{"formula": "tantalum(V) oxide", "sg": "Cmmm", "case": "(001) biaxial strain, ε = +3%", "xc": "DFT-PBE", "hole eff. mass (directional harmonic avg.) [m₀]": 2.294, "ΔE vs. the undeformed cell [meV/atom]": 39.18, "average of the two in-plane principal stresses (tension taken as positive) [GPa]": 14.02}
{"formula": "Mg6CdZnO8", "sg": "P4/mmm", "case": "(001) biaxial strain, ε = +1.5%", "xc": "HSE06@PBE", "calculated smallest direct gap [eV]": 4.347}
{"formula": "La2FeScO6", "sg": "P4/mmm", "case": "at 5 GPa", "xc": "DFT-HSE06", "remark": "doubtful", "maximum site-projected spin moment [Bohr magnetons]": 2.573}
{"formula": "Sr2HfSnO6", "sg": "P4/mmm", "xc": "DFT-r2SCAN", "remark": "doubtful: it includes the strain energy of another functional's geometry", "ΔHf [eV per atom]": -3.1}
{"formula": "zabuyelite (dilithium carbonate)", "case": "(100) biaxial strain, ε = -1.5%", "measured": "unstrained Li2CO3 (monoclinic, C2/c): refractive index 1.43 (at 589 nm, lower of two listed values)", "xc": "DFT-PBE", "softest optical mode frequency at q = 0 (negative if unstable) [1/cm]": 98.50, "⟨ε∞⟩": 2.408, "static refractive index n(0) averaged over directions": 1.552}
{"formula": "Mg5Se4Te", "sg": "I-4m2", "xc": "DFT-PBEsol", "hole eff. mass (directional harmonic avg.) [m₀]": 0.709}
{"formula": "Hf2VN3", "sg": "P-3m1", "xc": "DFT (LDA)", "remark": "doubtful: it includes the strain energy of another functional's geometry", "ΔHf [eV per atom]": -1.8}
{"formula": "CdSnO2", "sg": "P4mm", "xc": "rev-vdW-DF2", "avg. NN distance rNN [Å]": 2.224, "cell parameter a [Å]": 3.973, "avg. NN distance at the Cd site (4 neighbors) [Å]": 2.235}
{"formula": "HfSiGe2", "sg": "Pm", "xc": "DFT (LDA)", "remark": "doubtful: the cell's symmetry or starting geometry may have kept it from a lower structure", "ΔHf [eV per atom]": 0.0}
{"formula": "In2NSb", "sg": "P3m1", "xc": "DFT (LDA)", "density of states within about 0.2 eV of the Fermi energy [states/eV per atom]": 0.394, "avg. Fermi velocity vF [10⁵ m/s]": 4.515}
{"formula": "TiPdSi", "sg": "F-43m", "xc": "DFT-r2SCAN", "V/N [Å³ per atom]": 17}
{"formula": "MgCdGa4O8", "sg": "F-43m", "case": "-1% biaxial strain in the (001) plane", "xc": "DFT-PBE", "calculated VBM–CBM gap [eV]": 2.2}
{"formula": "niobium(IV) selenide", "case": "2D sheet, -2.4% in-plane biaxial strain", "xc": "PET-MAD-S 1.6 (machine-learned potential)", "remark": "without LO-TO splitting", "highest optical phonon frequency at Γ [1/cm]": 280}
{"formula": "TiSi3C4", "sg": "R3m", "xc": "DFT (LDA)", "remark": "doubtful: it includes the strain energy of another functional's geometry", "ΔHf [eV per atom]": -0.2}
{"formula": "Fe3Co2Ni", "sg": "P4/mmm", "xc": "MEAM (force field)", "K0 [GPa]": 201}
{"formula": "Na3PS2Se2", "sg": "P21", "xc": "DFT-PBEsol", "calculated VBM–CBM gap [eV]": 1.4}
{"formula": "TeSe3", "sg": "P4/mmm", "case": "+1.6% uniaxial strain along [001], other dimensions held", "xc": "PET-OMAD-S (machine-learned potential)", "ΔE vs. the undeformed cell [meV/atom]": 2.313, "uniaxial stress (+ tensile, − compressive) [GPa]": 1.881}
{"formula": "Sc2GaN3", "sg": "P-3m1", "case": "-2.4% axial strain in the [11-20] direction", "xc": "DFT-PBEsol", "softest optical mode frequency at q = 0 (negative if unstable) [1/cm]": 92.07}
{"formula": "CaPbHf2O6", "sg": "P4/mmm", "xc": "DFT-PBEsol", "softest optical mode frequency at q = 0 (negative if unstable) [1/cm]": -142.3}
{"formula": "MgCdZn2O4", "sg": "P3m1", "case": "at p = 4 GPa", "xc": "GW (G₀W₀@PBE)", "calculated VBM–CBM gap [eV]": 1.5}
{"formula": "B2 MgAu", "sg": "Pm-3m", "case": "+3% biaxial strain in the (111) plane", "xc": "DFT-r2SCAN", "softest optical mode frequency at q = 0 (negative if unstable) [1/cm]": 162.8}
{"formula": "GaBNP", "sg": "P3m1", "xc": "DFT-r2SCAN", "softest optical mode frequency at q = 0 (negative if unstable) [1/cm]": 173.8}
{"formula": "ReSSe", "case": "2D sheet", "xc": "DFT (LDA)", "DOS at EF [states/eV per atom]": 0.508}
{"formula": "Sn2Si4CGe5", "sg": "Cm", "xc": "MS2", "density of states within about 0.4 eV of the Fermi energy [states/eV per atom]": 0.101}